When the (001) surface of Lu6Y6Ni2CuGa3Ge6 (P21/m) is calculated with RPBE (remark: on (001), next to Cu, Lu and Y), the energy of N2's fragments side by side in RPBE is -1.76 eV.

We ran RPBE on the hexagonal Hf2Al3C4(0001) surface (P63/mmc) (remark: on the Al side of (0001), next to Al, C and Hf) and found that its energy of N2's fragments side by side in RPBE is 0.55 eV.

We ran RPBE on the (010) surface of YTh2GeSi4 (Cmcm) (remark: on (010), next to Ge, Th and Y) and found that its energy of N2's fragments side by side in RPBE is -0.40 eV.

When the orthorhombic ZrNi2Zn3(101) surface (Imm2) is calculated with RPBE (remark: on the Ni2Zn side of (101), next to Ni, Zn and Zr), the energy of N2's fragments side by side in RPBE is 0.65 eV.